Calculated properties

| formula | space group | case | theory | remark | result |
|---|---|---|---|---|---|
| the aqueous oxidation of the Si-H bond of SiH(SiH3)2-H (a cluster model of silicon) by H2O2 | - | 6 further explicit waters, etchant at 1 mol/L, an alternative to the lowest path found, one-step oxidation | ωB97M-V/C-PCM//B3LYP-D4 | this method missed its lab check | largest free energy barrier at 25 °C measured from the reactants or any preceding minimum 150.3 kJ/mol |
| a-InGaZnO (In:Ga:Zn = 3:1:1) | - | Ga atom (with a share of the trapped electrons; neighbours O at 1.87, 1.94 and 2.11 Å; nearest metal Zn at 2.33 Å; 1.09 Å from the defect) at an O vacancy with one H 3.9 Å away (charge -1; as H on metal; the missing O was bonded to 2 In and 1 Zn; the metals nearest to the vacant site are Ga at 1.1 Å, Zn at 1.8 Å, Zn at 2.0 Å, In at 3.3 Å and Zn at 3.4 Å) | r2SCAN | a learned potential made the glass; it may ionize in a larger cell; metals trap two of the electrons, and in HSE06 such forms are almost never as stable as charge +1 | gain ΔN_s in sphere-integrated s-state occupation, referenced to the same atom in the defect-free system 0.13 |
| elemental silicon (Si) | - | gold–tin complex (AuSi–SnSi), charge +1, spin 1, about C3v symmetry, nucleus: Si with 4 Si at 2.35 to 2.36 Å, 5.94 Å from the atom with the most spin, mean of 6 alike | HSE06 | the ground state is unsure; the isotropic part lacks core polarization | ²⁹Si Fermi contact term -7.58 MHz; silicon-29 dipolar hyperfine coupling constant (A∥ − A_iso)/2 -2.27 MHz |
| a-InGaZnO (In:Ga:Zn = 2:1:3) | - | O atom (bonded to 2 In and 2 Zn; 3.31 Å from the defect) at an O vacancy with one H 3.6 Å away (charge -1; as H on metal; the missing O was bonded to 1 In, 2 Ga and 1 Zn; the metals nearest to the vacant site are Ga at 1.3 Å, In at 1.7 Å, Zn at 2.7 Å, Ga at 3.1 Å and Zn at 3.3 Å) | r2SCAN | such values missed their lab check; a learned potential made the glass; metals trap two of the electrons, and in HSE06 such forms are almost never as stable as charge +1; the sign means little, as η is near 1 | ¹⁷O QCC (C_Q) -2.43 MHz; EFG tensor asymmetry 0.94 |
| Si0.5Ge0.5(100), with OH on each dimer's Si and H on its Ge, on alternate sides of the row | - | band of the Ge-H stretch of GeH bonded to three Si (one mode per cell) at the reacting site before the step O-H* + MoO2Cl2 → O-MoO2Cl* + HCl, 1.2 nm² cell | rev-vdW-DF2 | one random arrangement of the alloy | mean bond distance of the stretching bonds 1.558 Å |
| magnesium monoxide (MgO) | - | vanadium substituting for magnesium, net spin 2 μB at charge +1 and 3 μB at charge 0 | DD-r2SCAN | - | (+/0) CTL above the VBM 4.56 eV; (+/0) CTL below the CBM 4.06 eV |
| pristine m-ZrO2(-111) | - | ordered monolayer of the carboxylic acid C13H23F3O2 (R-COOH → RCOO* + H*, R = 12,12,12-trifluorododecyl, H* on a surface anion), 4.51 molecules per nm², 2 per cell | rev-vdW-DF2 | not checked against measurements | reaction energy per molecule relative to the uncoated surface and gas-phase molecules (negative = favorable) -2.64 eV; SAM formation energy per area vs the unfunctionalized surface and gas-phase precursor (favorable when negative) -11.9 eV/nm² |
| amorphous HfO2 surface at a coverage of 6.7 F atoms per nm² | - | N atom (bonded to 2 C and Hf; one of 2 alike) of intact adsorbed Hf(NMe2)4, coverage 0.84 per nm² | HSE06 ΔSCF on r2SCAN+rVV10 geometries | its lab check passed, but had no case like this; one small patch, and a learned potential made the glass; the surface is metastable, as it has a lower form | N 1s binding energy (referenced to the vacuum level of the adsorbate-free surface, calibrated to one measured line) 403.82 eV |
| cubic ruthenium monosilicide (RuSi) | Pm-3m | iron substituting for silicon (FeSi) | optB86b-vdW on r2SCAN geometries | not checked against measurements | solution energy of Fe relative to bulk Fe and bulk Si 1.02 eV |
| AlN(0001) having three Al–OH and one Al–H2O per four top-layer Al atoms, with 9.0 Al–OH per nm² then converted to Al–Br | - | 1.00 nm² cell | HSE06//r2SCAN+rVV10 | a rebuilt layer, which a real surface needn't reach; the polar slab has an unscreened field; the starting surface has a lower form | valence band maximum of the slab's upper half relative to vacuum -7.77 eV; E_LUMO − E_vac for the upper half of the slab -3.44 eV |
| non-crystalline In2O3 | - | In atom (neighbours O at 2.08, 2.09, 2.17, 2.20, 2.25 and 2.42 Å; nearest metal In at 3.07 Å; 2.6 Å from the defect) at interstitial H (charge +1; as a hydroxyl; nearest metals In at 2.5 Å, In at 2.6 Å, In at 2.7 Å, In at 2.8 Å and In at 2.9 Å) | r2SCAN | not checked against measurements; a learned potential made the glass; without the cell's charged background, about 0.2 eV higher per unit of positive charge; with the core hole its sign may differ | In 1s binding energy shift in the initial-state approximation, relative to the In mean in the pristine film 0.24 eV; In 1s BE shift (initial state only, same atom, defective minus pristine) 0.21 eV |
| tetragonal strontium titanium trioxide | I4/mcm | ruthenium substituting for titanium (RuTi), net spin 1 μB at charge -1 and 0 μB at charge -2 | HISS | depends on the cell's size; may include a distortion of the host itself; such values missed their lab check | E_opt (vertical), electron photoionization to the conduction band from charge -2 1.46 eV; vertical photoluminescence energy for hole capture at charge -2 2.60 eV |
| a-InGaZnO (In:Ga:Zn = 2:1:1) | - | Ga atom (neighbours O at 1.82, 1.88, 1.91 and 1.94 Å; nearest metal Zn at 2.89 Å; 2.55 Å from the defect) at interstitial H (charge +1; as a hydroxyl; nearest metals In at 2.5 Å, In at 2.5 Å, Ga at 2.5 Å, Ga at 2.5 Å and In at 2.9 Å) | r2SCAN | not checked against measurements; a learned potential made the glass; without the cell's charged background, about 0.2 eV higher per unit of positive charge; with the core hole its sign may differ | Ga 1s binding energy shift in the initial-state approximation, relative to the Ga mean in the pristine film 0.85 eV; Ga 1s BE shift (initial state only, same atom, defective minus pristine) 0.42 eV |
| Ru(10-10) (clean surface) | - | ordered monolayer of the carboxylic acid C9H18O2 (R-COOH → RCOO* + ½ H2, R = octyl), 4.36 molecules per nm², 1 per cell | rev-vdW-DF2 | this kind of calculation missed its lab check | coating thickness t (highest atom of the surface before coating to highest atom of the monolayer, H ignored) 10.5 Å |
| initially bare InP(110), after adsorbing 8.2 Br per nm² | - | reaction Br(g) → Br(surface), 1.47 nm² cell | rev-vdW-DF2//r2SCAN+rVV10 | r2SCAN+rVV10 missed its lab check on metals; a rebuilt layer, which a real surface needn't reach | mean reaction energy between zero coverage and this coverage -2.66 eV |
| gallium monoarsenide (GaAs) | - | gallium–vacancy complex (GaAs–VAs), net spin 1 μB at charge 0 and 0 μB at charge -1, in a metastable form at charge -1 | HSE06 | such values missed their lab check | photoluminescence linewidth at 0 K for recombination of a conduction-band electron with the defect in charge state 0 0.13 eV; luminescence band width at 0 K for capture of a hole by the defect with charge -1 0.12 eV |
| zinc monoxide (ZnO) | - | silver–nitrogen complex (AgZn–NO), charge +2, spin 1, about Cs symmetry, nucleus: Zn with 3 O at 1.91 to 1.93 Å and 1 N at 2.05 Å, 2.05 Å from the atom with the most spin | DD-PBE0 on HSE06 geometries | - | quadrupole coupling constant of ⁶⁷Zn 35.3 MHz; atomic spin population (Voronoi partitioning) 0.049 electrons |
| gas-phase reaction Ti(NH2)2I2 + NH3 → Ti(NH2)3I + HI | - | - | PW6B95-D3(BJ)//ωB97X-D3(BJ) | the same calculation in ωB97M-V missed its lab check on transition metals' reaction enthalpies | enthalpy of reaction at 298 K 70.7 kJ/mol |
| Co(iPr-amd)2 adsorbed on Si-terminated CoSi2(111) precovered with 4.0 CH3 per nm² | - | 1.49 nm² cell, iPr-amd: N,N'-diisopropylacetamidinate | RPBE//rev-vdW-DF2 | the same calculation in rev-vdW-DF2 missed its lab check on clean surfaces; may be bound too weakly, as this method favours another spin; it binds differently on the clean surface | ΔE_ads relative to the clean surface (positive = weaker adsorption) -0.27 eV |
| the reaction SiHCl3* → SiCl3* + H* on Si-terminated tetragonal WSi2(112) precovered with 14.5 Si per nm² | - | 1.24 nm² cell | r2SCAN+rVV10//rev-vdW-DF2 | not checked against measurements; an adsorbed state may be short-lived; the surface itself rearranges; the search may have missed a lower arrangement of the layer | ΔE_rxn (species adsorbed separately) -1.62 eV |
| the gas-phase ligand exchange SiH3N(CH3)2 + SiCl(CH3)3 → SiH2ClN(CH3)2 + SiH(CH3)3 | - | - | transition-state theory with Eckart tunneling on PBE0-D3(BJ)//ωB97X-D3(BJ) | not checked against measurements | base-10 logarithm of the limiting high-pressure rate constant k_∞ in cm³ molecule⁻¹ s⁻¹ at 100 °C -36.3; base-10 logarithm of the limiting high-pressure rate constant k_∞ in cm³ molecule⁻¹ s⁻¹ at 200 °C -31.9; base-10 logarithm of the limiting high-pressure rate constant k_∞ in cm³ molecule⁻¹ s⁻¹ at 300 °C -29.0; base-10 logarithm of the limiting high-pressure rate constant k_∞ in cm³ molecule⁻¹ s⁻¹ at 400 °C -26.9 |
| anatase (titanium(IV) oxide) | - | yttrium–hydrogen complex (Y_Ti–H_i), charge 0, C1 but nearly Cs symmetry | r2SCAN | - | H-O bond distance at the defect site 0.972 Å; H···A distance (A = nearest acceptor faced by the defect H, here O) 2.069 Å; total spin magnetic moment 0 μ_B |
| InGaAs2 | - | Ga recoil, CuAu-ordered zinc blende structure, bonded to 4 As, 144-atom cell at 0 K, kicked about 3° off [-1-1-1], 68° from pointing at a bonded neighbour, on a line that passes 2.2 Å from the In atom 3.5 Å ahead, one trajectory after a recoil of 7.57 eV | r2SCAN molecular dynamics | - | distance of the primary knock-on atom (PKA) from its initial position at 58 fs 2.24 Å; distance of the primary knock-on atom (PKA) from its initial position at 91.42 fs 2.99 Å; distance of the primary knock-on atom (PKA) from its initial position at 135.01 fs 3.53 Å; distance of the primary knock-on atom (PKA) from its initial position at 195.01 fs 3.93 Å; distance of the primary knock-on atom (PKA) from its initial position at 292.51 fs 4.14 Å; distance of the primary knock-on atom (PKA) from its initial position at 435.01 fs 3.75 Å |
| BaTiO3 (perovskite, 8 f.u. cell, 4 Bi in place of Ba, 4 Sc in place of Ti) | - | one quasi-random cell, stress-free, space group Cc | r2SCAN+rVV10 | not checked against measurements | average length of the bonds to scandium 2.080 Å; minimum bond length around Sc 2.016 Å; effective coordination number (ECoN) of Sc 5.7; maximum deviation of scandium from its ideal crystallographic position 0.23 Å; maximum deviation of oxygen from its ideal crystallographic position 0.35 Å |
| YAG (yttrium aluminium garnet) | Ia-3d | iron substituting for yttrium (FeY) | HSE06 | less sure for a partly filled d or f shell; a charge may not be stable; the carriers may be the host's own; the host's gap may be too narrow; this method missed its lab check | (-/2-) CTL above the VBM 6.27 eV; (-/2-) CTL below the CBM 0.01 eV |
| ZrN | Fm-3m | in tension along [221], other stresses relaxed | PBEsol | - | true stress at 30% tensile strain 52.7 GPa; true stress at 32.5% tensile strain 52.8 GPa; true stress at 35% tensile strain 52.2 GPa; true stress at 37.5% tensile strain 51.4 GPa |
| clean (110)-oriented GaP surface | - | reaction Mg(C5H5)2(g) → MgC5H5* + C5H5* (dissociative adsorption; MgC5H5 goes to the Ga atom and C5H5 to the P atom) at two top atoms that face each other across a trough (bare Ga and bare P), 1.25 nm² cell | rev-vdW-DF2//r2SCAN+rVV10 | r2SCAN+rVV10 missed its lab check on barriers; the saddle covers only part of the step | activation energy with respect to the adsorbed reactant 0.96 eV; apparent barrier referenced to separated reactants 0.01 eV; reverse barrier (from the adsorbed state) 0.28 eV; energetic span of the reaction path (largest rise from any state to a later one) 0.96 eV |
| the reaction Mo(N(CH3)2)4* → Mo(CH3NCH2)(N(CH3)2)3* + H* on Si-terminated Mo5Si3(110) | - | - | optB88-vdW//rev-vdW-DF2 | the same calculation in rev-vdW-DF2 missed its lab check | transition-state energy relative to the adsorbed reactant 1.05 eV; transition-state energy relative to the gas-phase reactant -1.54 eV |
| N-on-O substitutional defect near the amorphous HfO2/amorphous In2O3 heterointerface | - | 0.6 Å into the amorphous In2O3 from interface 1 | r2SCAN | one site in one model; one charge is only metastable; the glass itself may hold the carrier; includes a wider rearrangement of the stack; the same calculation in HSE06 missed its lab check | thermodynamic transition level ε(+4/+3) relative to the valence band maximum of amorphous In2O3 1.42 eV; thermodynamic transition level ε(+3/+2) relative to the valence band maximum of amorphous In2O3 1.15 eV; thermodynamic transition level ε(+2/+1) relative to the valence band maximum of amorphous In2O3 1.76 eV; thermodynamic transition level ε(+2/-1) relative to the valence band maximum of amorphous In2O3 1.42 eV |
| amorphous In-Ga-Zn oxide (In:Ga:Zn = 4:2:3) | - | O atom (of a hydroxyl; neighbours Zn at 1.98 Å (which has 4 O), In at 2.17 Å (5 O), In at 2.58 Å (5 O); H at 0.982 Å; 0.98 Å from the defect) at interstitial H (charge +1; as a hydroxyl; nearest metals Zn at 2.5 Å, In at 2.6 Å, In at 2.9 Å, In at 3.1 Å and Ga at 3.2 Å) | LAK with a full core hole on r2SCAN geometries | such values missed their lab check; a learned potential made the glass | O K-edge absorption onset shift relative to the same atom without the defect 2.06 eV; O K-edge absorption centroid shift relative to the same atom without the defect 0.46 eV |
| GaN:Zr (P63mc, [Zr] = 1.2×10²¹ cm⁻³, 2.78% of Ga sites) | - | periodic array of neutral dopants, at the undoped r2SCAN lattice, no spin-orbit coupling | TASK on r2SCAN geometries | not checked against measurements | relative band velocity at E_F (doped/undoped, with the dopant-array band-folding correction) 0.95; spectral weight of the unfolded band at the Fermi surface 91 %; Zr band character at E_F 4.5 %; projected weight of the undoped band on the atom to be replaced, at the Fermi surface 1.0 % |
| tetragonal (P42/nmc) HfO2 co-doped with La on 12.5% and Si on 6.25% of the cation sites, with compensating vacancies on 3.12% of the O sites | - | stress-free, one quasi-random Hf26La4Si2O62 cell | HSE06 | not checked against measurements; the tetragonal cell is distorted, and is tetragonal only on average | min(a_pc, b_pc, c_pc) 5.136 Å; intermediate axis length of the pseudocubic unit cell 5.185 Å; largest pseudocubic lattice parameter 5.192 Å |